Calculated properties

| formula | space group | case | functional | remark | result |
|---|---|---|---|---|---|
| interstitial H in amorphous In2O3 (in cells of 150 atoms) | - | E$_F$ at the CBM, referenced to ½H$_2$ | HSE06 | a learned potential made the glass; the activation energy is too high, to judge by measurements on In-Ga-Zn oxides | σ over samples of min E$_f$ + E$_m$ (long-range), charge +1 0.07 eV |
| elementary step *Al(CH$_3$)$_3$ + *RhCl(CO)$_2$ → *Al(CH$_3$)$_3$Cl + *Rh(CO)$_2$ on the Rh(100) surface | - | - | rev-vdW-DF2 | this method puts whole depositions too far uphill | energy change of the surface reaction, each species adsorbed on its own 0.95 eV |
| clean (100) surface of silicon with p(2×2) ordering of buckled dimers | - | Hf atom (bonded to 4 N, and to 2 Si of the surface) of intact adsorbed Hf(NEtMe)4, adsorption density 0.42 nm⁻² | r2SCAN+rVV10 | - | minimum bond distance r$_{min}$(Hf–N) 2.04 Å; maximum bond distance r$_{max}$(Hf–N) 2.40 Å; shortest adsorbate–surface Hf–Si distance 2.98 Å; d$_{max}$(Hf–Si_surf) 3.17 Å; vertical distance above the highest heavy atom of the adsorbate-free surface 2.0 Å |
| F-terminated monoclinic HfO$_2$(001) (7.6 bridging F/nm²) | - | surface Hf atom (bonded to 4 O and 2 F, and to O of the adsorbate; 1.0 Å below the adsorbate-free surface's top heavy atom) beside intact adsorbed acetic acid, adsorption density 0.95 nm⁻² | r2SCAN+rVV10 | one of several forms of this termination; the surface is metastable, as it has a lower form | minimum bond distance r$_{min}$(Hf–O) 1.99 Å; maximum bond distance r$_{max}$(Hf–O) 2.25 Å; minimum bond distance r$_{min}$(Hf–F) 2.10 Å; maximum bond distance r$_{max}$(Hf–F) 2.14 Å; Hf–O bond length to the adsorbate 2.18 Å |
| clean NiSi(010) (Pnma setting, b the shortest axis) | - | surface Ni atom (bonded to 4 Si, and to C of the adsorbate; 0.3 Å above the adsorbate-free surface's top heavy atom; one of 2 alike) beside intact adsorbed dicobalt hexacarbonyl tert-butylacetylene, adsorption density 0.44 nm⁻² | r2SCAN ΔSCF on r2SCAN+rVV10 geometries | its lab check passed, but had no case like this; the thin slab distorts; the surface is metastable, as it has a lower form; partly dissociated, with a bond stretched by over 18%; its calibration, in a metal, may not carry over; a bond of the surface opens | Ni 2p3/2 core-level binding energy relative to E$_F$ (calibrated against one experimental peak) 853.27 eV |
| HZO | No. 7 | pair made of a substitutional Si impurity at the Hf site and an O vacancy, O site, 2 Hf + 1 Zr neighbours at a mean 2.11 Å, net moment 0 μB at charge 0 and 1 μB at charge -1, metastable form at charge 0 | r2SCAN | one vibration describes it poorly; the host also self-traps holes; such values missed their lab check | emission FWHM at 0 K for hole capture in charge state -1 0.41 eV |
| amorphous In-Zn mixed oxide with a molar In-to-Zn ratio of 1:1 | - | O atom (bonded to 1 In and 3 Zn; 2.79 Å from the defect) at an O vacancy (charge +2; the missing O was bonded to 2 In and 2 Zn; nearest metals Zn at 2.1 Å, Zn at 2.2 Å, In at 2.3 Å, In at 2.8 Å and In at 3.3 Å) | r2SCAN | not checked against measurements; a learned potential made the glass; without the cell's charged background, about 0.2 eV higher per unit of positive charge; with the core hole its sign may differ | O 1s BE shift (initial state only) vs. mean O BE of the defect-free film 0.57 eV; change in the atom's initial-state O 1s binding energy on introducing the defect 0.44 eV |
| Ga vacancy decorated with H near the interface of an Al$_2$SiO$_5$ overlayer on GaN(0001) | - | 3.5 Å inside GaN from interface 1, Al$_2$SiO$_5$/GaN on the (0001) Ga face | HISS | one site in one model; the defect moves or rebonds away from this site; includes a wider rearrangement of the stack; the same calculation in HSE06 missed its lab check | defect transition level (+2/-1) above E$_V$ of GaN 1.95 eV |
| Ti$_{30}$Al$_{45}$N$_{25}$ in the amorphous state | - | rapidly cooled from the liquid state | PBEsol | its elements have begun to separate, so it may depend on the cell's size; a learned potential made the glass | electronic DOS N(ε$_F$) per atom 0.49 states/(eV atom) |
| interstitial Rh in amorphous Sc$_2$O$_3$ | - | E$_F$ = E$_{CBM}$ − E$_g$/2 | r2SCAN+rVV10 on r2SCAN geometries | not checked against measurements; a learned potential made the glass | stable charge state q 1 e |
| nitrogen vacancy near the interface of (1$\bar{1}$00)-oriented GaN with Si$_3$N$_4$ | - | 6.3-Å depth into GaN relative to interface 2, bonded to 4 Ga atoms | HISS | one site in one model; shallow levels aren't counted | lowest-energy charge state with the Fermi level at the GaN valence band edge 1 e; charge state with the lowest formation energy for E$_F$ at the CBM of GaN -1 e |
| an SnS-type monolayer of Sn2SeTe (Sn and Se above, Sn and Te below) | - | relaxed from a polar start | r2SCAN+rVV10 | not checked against measurements | cation effective charge over the full polar displacement 5.3 e |